r²SCAN+U run on K3U2ZrO9 (P3m1, trigonal) finished: specific heat c_v at 298 K = 0.386 J g⁻¹ K⁻¹
r²SCAN+rVV10 run on MgAl2Te2Se2 (P1) finished: specific heat c_v at 298 K = 0.325 J g⁻¹ K⁻¹
r²SCAN+rVV10 run on LiOH·H2O (C2/m, monoclinic) finished: specific heat c_v at 298 K = 1.75 J g⁻¹ K⁻¹
r²SCAN run on LaTaO4 (C2/c) finished: specific heat c_v at 298 K = 0.303 J g⁻¹ K⁻¹
r²SCAN run on YGeF7 (P2_1/c, monoclinic) finished: specific heat c_v at 298 K = 0.617 J g⁻¹ K⁻¹
r²SCAN+U run on BaCaCo2F8 (P-1) finished: specific heat c_v at 298 K = 0.589 J g⁻¹ K⁻¹
r²SCAN run on Ba3V2O3S4 (P63) finished: specific heat c_v at 298 K = 0.375 J g⁻¹ K⁻¹
r²SCAN run on scandium(III) selenide (C2/m, monoclinic) finished: specific heat c_v at 298 K = 0.360 J g⁻¹ K⁻¹
r²SCAN+rVV10 run on KPrSiS4 (P2_1, monoclinic) finished: specific heat c_v at 298 K = 0.458 J g⁻¹ K⁻¹
r²SCAN run on Ag2SnGeS4 (Pmn2_1, orthorhombic) finished: specific heat c_v at 298 K = 0.346 J g⁻¹ K⁻¹
r²SCAN+rVV10 run on BaS2F10 (C2/c, monoclinic) finished: specific heat c_v at 298 K = 0.663 J g⁻¹ K⁻¹
r²SCAN+U run on CrTiF6 (P-1, triclinic) finished: specific heat c_v at 298 K = 0.757 J g⁻¹ K⁻¹
r²SCAN run on RbCr3S5 (C2/m, monoclinic) finished: specific heat c_v at 298 K = 0.498 J g⁻¹ K⁻¹
r²SCAN run on LiBa2Fe2N3 (C2/c) finished: specific heat c_v at 298 K = 0.378 J g⁻¹ K⁻¹
r²SCAN run on topaz-type Al2GeO4F2 finished: specific heat c_v at 298 K = 0.665 J g⁻¹ K⁻¹
r²SCAN+U run on monoclinic sodium hexafluoroferrate finished: specific heat c_v at 298 K = 0.907 J g⁻¹ K⁻¹
r²SCAN+U run on K2UCl6 (P-1, triclinic) finished: specific heat c_v at 298 K = 0.407 J g⁻¹ K⁻¹
r²SCAN+U run on CaTi2O4 (Cmcm) finished: specific heat c_v at 298 K = 0.675 J g⁻¹ K⁻¹
r²SCAN run on Ca3SnH2 (Cmcm, orthorhombic) finished: specific heat c_v at 298 K = 0.437 J g⁻¹ K⁻¹
r²SCAN+rVV10 run on Cs6AlSb3 (P21/m) finished: specific heat c_v at 298 K = 0.205 J g⁻¹ K⁻¹
r²SCAN run on SrAs2O6 (P-31m, trigonal) finished: specific heat c_v at 298 K = 0.470 J g⁻¹ K⁻¹
r²SCAN+U run on FeV(PO4)2F2 (P-1, triclinic) finished: specific heat c_v at 298 K = 0.702 J g⁻¹ K⁻¹
r²SCAN run on SrAgTeF (P4/nmm, tetragonal) finished: specific heat c_v at 298 K = 0.280 J g⁻¹ K⁻¹
r²SCAN run on Zn2PN3 (Cmc21) finished: specific heat c_v at 298 K = 0.487 J g⁻¹ K⁻¹
r²SCAN run on PbCuP2O7 (P2_1/c, monoclinic) finished: specific heat c_v at 298 K = 0.416 J g⁻¹ K⁻¹
r²SCAN run on Na6CdCl8 (Fm-3m, cubic) finished: specific heat c_v at 298 K = 0.670 J g⁻¹ K⁻¹
r²SCAN run on CaGeSeO6 (P312, trigonal) finished: specific heat c_v at 298 K = 0.544 J g⁻¹ K⁻¹
r²SCAN+rVV10 run on Ba4SeS3 (P2/m, monoclinic) finished: specific heat c_v at 298 K = 0.266 J g⁻¹ K⁻¹
r²SCAN+rVV10 run on lanthanum iodide (Cmcm, orthorhombic) finished: specific heat c_v at 298 K = 0.189 J g⁻¹ K⁻¹
r²SCAN run on ZnHfN2 (P3m1, trigonal) finished: specific heat c_v at 298 K = 0.286 J g⁻¹ K⁻¹
r²SCAN+U run on MgNiGe2O6 (C2/c, monoclinic) finished: specific heat c_v at 298 K = 0.559 J g⁻¹ K⁻¹
r²SCAN run on Ca2ZnO3 (Cmc2_1, orthorhombic) finished: specific heat c_v at 298 K = 0.638 J g⁻¹ K⁻¹